crystal & space group & system & method & remark & theoretical energy gap [eV] & expt. \\
\hline
Ga$_5$AlSb$_6$ & #146 & - & DFT-HSE06 & - & 0.8 & - \\
scheelite-type ZrGeO$_4$ & - & (001) in-plane biaxial strain of +1.5%, no out-of-plane cell relaxation & DFT-HSE06 & - & 5.6 & - \\
AuCu$_3$ & #25 & constrained to the AuAg$_3$ lattice & DFT-HSE06 & - & 0.0 & unstrained AuCu3 (Fm-3m): band gap 0 eV (a metal, no gap) \\
V5Al & P4/mmm & - & DFT-HSE06 & - & 0.0 & - \\
RbInI$_2$ & #15 & - & DFT (LDA) & doubtful & 2.0 & - \\
zincblende MgTe & - & ε_[110] = -1.2%, uniaxial & DFT-HSE06 & - & 3.2 & unstrained MgTe (zincblende, F-43m): band gap 3.4 eV (direct, low temperature) \\
Cs2LiInCl6 & P-3m1 & - & DFT-HSE06 & - & 5.1 & - \\
Zn$_3$CdO$_2$Se$_2$ & #5 & - & DFT-HSE06 & - & 1.4 & - \\
Hf3Se3S2Te & P1 & - & r2SCANh & - & 1.2 & - \\
CaPtN & #131 & biaxial ε$_∥$ = +3%, (110) plane & DFT-HSE06 & - & 0.0 & - \\
In3Al2P3As2 & R3m & at 6 GPa & PBE0 & - & 2.1 & - \\
NaTe & #55 & - & DFT-PBEsol & doubtful: the gap is so narrow that the bands may be crossed or inverted & 0.1 & - \\
YTiNb$_2$Ge$_2$ & #99 & - & HSEsol & - & 0.0 & - \\
In4N2PAs & Pm & +4.5% shear strain between [010] and [001] & DFT-HSE06 & - & 0.0 & - \\
Sc$_3$Bi$_2$Se & #71 & - & r2SCAN-L & - & 0.0 & - \\
NaRbTa$_2$S$_4$ & #164 & - & DD-RSH-CAM & - & 1.2 & - \\
ZnSiN$_2$ & #156 & - & DD-PBE0 & - & 2.1 & - \\
Hg2STe & P-4m2 & - & DFT-PBEsol & - & 0.0 & - \\
ScInN$_2$ & #160 & ε_[0001] = +1.5%, uniaxial & TASK & - & 2.1 & - \\
Pd9InSb2 & P-3m1 & - & DFT-HSE06 & - & 0.0 & - \\
Ag$_9$Au & #123 & - & MGGAC & - & 0.0 & - \\
palmierite-type Ba$_3$Nb$_2$O$_8$ & #166 & biaxial ε$_∥$ = -0.8%, (0001) plane & HISS & - & 6.9 & - \\
Mo$_2$RhAl & #47 & - & DFT-HSE06 & - & 0.0 & - \\
GeP$_2$ & #205 & pressurized to 16 GPa & DFT-HSE06 & - & 0.0 & - \\
SnP & #12 & - & DFT-HSE06 & - & 0.8 & - \\
LaNi$_3$Cu$_2$ & #191 & - & DFT-HSE06 & - & 0.0 & band gap 0 eV (Haucke compound, a metal, no gap) \\
CdAg$_2$TiS$_4$ & #82 & - & DD-RSH-CAM+SOC & - & 2.6 & - \\
MnPdNi$_2$ & #12 & - & DFT-PBEsol & - & 0.0 & - \\
CaPd$_2$PSi & #107 & constrained to the CaPd$_2$PAs lattice & r2SCAN+rVV10 & - & 0.0 & - \\
HP-Bi$_2$O$_3$ & #159 & - & DFT-PBEsol & - & 1.5 & Bi2O3 (phase not stated): band gap 2.8 eV (n-type electrode) \\
GaAl$_4$P$_2$N$_3$ & #5 & - & DFT (LDA) & - & 1.4 & - \\
stibnite Sb$_2$S$_3$ & #62 & - & HSE06+D3(BJ) & - & 1.8 & band gap 1.68 eV \\